formula	system	functional	computed VBM–CBM gap [eV]
ZrTe₂	sheet, +1% uniaxial strain along a shortest lattice vector	LDA	0.00
GeO	sheet	r²SCAN	2.71